Crystal	Space group	System	Method	Interatomic separation r(Si-Sb) for the 4 Sb atoms closest to Si [Å]
zinc-blende GaSb	F-43m	Si on Ga's site, charge +1	DFT-PBEsol	2.62